| crystal | space group | theory | largest on-site spin moment [μB] |
|---|---|---|---|
| Gd2CoAl3 intermetallic | P63/mmc, #194 | PBE+U | 7.010 |
| MnSb2F12 | P-1 | HSE06 | 4.648 |